Calculated properties

Compound, Space group, Case, Method, Remark, ¹⁷⁷Hf Fermi contact hyperfine interaction [MHz], Axial part (A∥ − A_iso)/2 of the ¹⁷⁷Hf hyperfine tensor [MHz]
monoclinic hafnium oxide, P2_1/c, "Mg(Hf)–Cu(i) complex, charge 0, spin 1/2, about C1 symmetry, nucleus: Hf with 7 O at 2.07 to 2.22 Å and 1 Cu at 2.65 Å, 2.65 Å from the atom with the most spin", r²SCAN on HSE06 geometries, hardly checked against measurements for such a metal; the isotropic part lacks core polarization, -5.07, -0.28